Calculated properties

Formula & Space group & Case & Method & Remark & Isotropic hyperfine constant a(²⁹Si) [MHz] & b(²⁹Si) (A∥ = a + 2b) [MHz] \\
\hline
diamond cubic elemental silicon & - & complex formed by a substitutional Bi dopant and a substitutional Se dopant, charge 0, spin 1/2, about C3v symmetry, nucleus: Si with 4 Si at 2.36 Å, 4.45 Å from the atom with the most spin, mean of 3 alike & r²SCAN on HSE06 geometries & probably depends on the cell's size; the isotropic part lacks core polarization & -13.3 & 0.12 \\
4H-carborundum & #186 & Pt-on-Si substitution, 4H polytype, charge +1, spin 1/2, on the hexagonal site of Si, about Cs symmetry, nucleus: Si with 4 C at 1.87 to 1.90 Å, 3.14 Å from the atom with the most spin & r²SCAN on HSE06 geometries & the isotropic part lacks core polarization & -22.3 & -1.59 \\
zincblende SiGe & - & W in an interstitial position, an ordered alloy, charge +1, spin 1/2, about C3v symmetry, nucleus: Si with 4 Ge at 2.40 to 2.51 Å and 1 W at 2.44 Å, 2.44 Å from the atom with the most spin, mean of 3 alike & r²SCAN on HSE06 geometries & sensitive to the k-mesh; the isotropic part lacks core polarization & 2.59 & -0.94 \\
alpha-aluminium oxide & - & complex formed by a Mg-on-Al substitution and a Si-on-Al substitution, charge -1, spin 1/2, about C1 symmetry, nucleus: Si with 3 O at 1.69 to 1.74 Å, part of the defect and with the most spin & r²SCAN on HSE06 geometries & this charge is never the stable one; the isotropic part lacks core polarization & -2452 & -48.8 \\
orthorhombic disilicon dinitride oxide & #36 & Mn-on-Si substitution, charge -2, spin 5/2, about C1 symmetry, nucleus: Si with 1 O at 1.64 Å and 3 N at 1.65 to 1.75 Å, 3.07 Å from the atom with the most spin & DD-PBE0 on HSE06 geometries & the isotropic part lacks core polarization & -2.99 & -0.51 \\
α-quartz SiO2 & P3221 & S on O's site next to interstitial Cu, charge 0, spin 1/2, about C1 symmetry, nucleus: Si with 3 O at 1.63 to 1.66 Å, 1 Cu at 2.26 Å and 1 S at 2.42 Å, 2.26 Å from the atom with the most spin & HSE06 hybrid DFT & this charge is never the stable one; the isotropic part lacks core polarization & -414 & -22.5 \\
tetragonal zirconium(IV) silicate & #141 & complex formed by a N-on-O substitution and an O monovacancy, charge +2, spin 1/2, about Cs symmetry, nucleus: Si with 3 O at 1.63 Å and 1 N at 1.77 Å, 1.77 Å from the atom with the most spin & HSE06 hybrid DFT & the isotropic part lacks core polarization & 31.5 & 0.96 \\
tetragonal hafnium(IV) silicate & #141 & Ti-on-Hf substitution, charge -1, spin 1/2, about D2d symmetry, nucleus: Si with 4 O at 1.61 to 1.63 Å, 3.6 Å from the atom with the most spin, mean of 4 alike & HSE06 hybrid DFT & the isotropic part lacks core polarization & 0.89 & 0.26 \\
beta-trisilicon tetranitride & - & complex formed by a P-on-Si substitution and a Ti-on-Si substitution, charge 0, spin 1/2, about C1 symmetry, nucleus: Si with 4 N at 1.68 to 1.76 Å, 2.99 Å from the atom with the most spin & PBEsol on HSE06 geometries & the isotropic part lacks core polarization & -15.8 & 0.75 \\
monoclinic hafnium dioxide & - & complex formed by a Si-on-Hf substitution and an Y-on-Hf substitution, charge 0, spin 1/2, about C1 symmetry, nucleus: Si with 5 O at 1.67 to 1.84 Å, part of the defect, 2.95 Å from the atom with the most spin & r²SCAN on HSE06 geometries & a lower, rearranged state exists; the isotropic part lacks core polarization & 18.3 & -0.27 \\
zincblende gallium monophosphide & - & complex formed by a Si-on-Ga substitution and a P monovacancy, charge +1, spin 1/2, about Cs symmetry, nucleus: Si with 3 P at 2.29 Å, part of the defect and with the most spin & PBEsol on HSE06 geometries & this charge is never the stable one; the isotropic part lacks core polarization & -550 & -31.2 \\
wurtzite GaN & P63mc & Ca on Ga's site next to Si on Ga's site, charge +1, spin 1/2, about C1 symmetry, nucleus: Si with 4 N at 1.73 to 1.80 Å, part of the defect, 5.36 Å from the atom with the most spin & PBEsol on HSE06 geometries & the isotropic part lacks core polarization & 0.57 & -0.07 \\
m-zirconium oxide & - & complex formed by a Si-on-Zr substitution and a Si-on-Zr substitution, charge +1, spin 1/2, about C1 symmetry, nucleus: Si with 4 O at 1.64 to 1.66 Å, part of the defect, 2.89 Å from the atom with the most spin & DD-PBE0 on HSE06 geometries & the isotropic part lacks core polarization & 16.7 & -0.61 \\